Computed values

Compound	Case	Functional	Remark	Thickness from atomic positions (z$_{max}$ − z$_{min}$) [Å]	Δz of the middle anion above the metals' average [Å]	Vertical electric polarisation P_2D (upwards taken as positive) [pC/m]	Step in the planar-averaged electrostatic potential, upper vacuum minus lower [V]
2D α-In$_{2}$Se$_{3}$-like AlInSSe$_{2}$ with the bottom-to-top atomic sequence Se-Al-S-In-Se	relaxed starting from the polar arrangement, bottom metal 4-fold, top metal 6-fold coordinated	r2SCAN+rVV10	not checked against measurements	6.24	0.261	-14.38	-1.624